At the DD-PBE0 on HSE06 geometries level, N on O's site next to a vacancy of O in rutile GeO2 in P42/mnm (charge 0, spin 1/2, about C2v symmetry, nucleus: Ge with 5 O at 1.83 to 1.87 Å, with the most spin) (remark: this charge is never the stable one; the sign means little, as η is near 1) shows a ⁷³Ge NQCC (eQV_zz/h) of 18.4 MHz.